Calculated properties

We ran r2SCAN+D3(BJ) on Mo_Nb (site 1 of 2) in trigonal Nb₃S₄ [P3̄m1] (1 out of 12) and found that its substitution energy is 1.40 eV. We ran GFN1-xTB (tight binding) on trigonal ordered Ge₁.₅Si₃.₅C [P3m1] and found that its density of states within about 0.4 eV of the Fermi level is 0.146 states/eV per atom. When the (11-20) surface of Cd3Hg2SeTe4 [R3m] (6.8 Å film) is calculated with DFT-HSE06, the computed band gap is 1.85 eV. We ran TASK on rhombohedral NbMo₆(0001) surface [R3̄m] (6.4 Å thick film) and found that its density of states within about 0.2 eV of the Fermi level is 0.725 states/eV per atom. We ran DFT-PBEsol on monoclinic CsAu₂F₇(001) surface [C2/c] (9.4 Å thick film) and found that its computed smallest direct gap is 1.960 eV. We ran DFT-PBEsol on neutral Vac_C (5-fold site) in hexagonal DyAl₃C₃ [P6₃/mmc] (42-atom simulation cell) and found that its density of states within about 0.4 eV of the Fermi level is 0.687 states/eV per atom, its spin polarisation near the Fermi level is -88.67 %, its net spin moment of the cell is 28.79 μB and its largest spin moment on one atom is 4.751 μB. We ran DFT (LDA) on Os_Ru in tetragonal CaRuO₄ [I4₁/amd] (1 out of 8) and found that its net spin moment of the cell is 0.000 μB and its largest spin moment on one atom is 0.916 μB. We ran DFT-PBEsol on hexagonal ZrIrAs(112̄0) surface [P6̄m2] (8.7 Å thick film) and found that its density of states within about 0.2 eV of the Fermi level is 0.554 states/eV per atom. When Ca substituting for La in La2RhPt3Si4 [C222] (1 in 6) is calculated with DFT-PBEsol, the density of states within about 0.4 eV of the Fermi level is 0.501 states/eV per atom. When Cs3KV4N8 [P-4m2] is calculated with DFT-r2SCAN, the computed band gap is 0.75 eV. We ran SCAN+rVV10 on tetragonal Ta₄FePt [P4/mcc] and found that its density of states within about 0.4 eV of the Fermi level is 0.860 states/eV per atom. When the (100) surface of Co3Ni [Pmmn] (7.9 Å film) is calculated with DFT-PBEsol, the density of states within about 0.2 eV of the Fermi level is 0.949 states/eV per atom, the spin polarisation near the Fermi level is -65.59 % and the largest spin moment on one atom is 1.788 μB.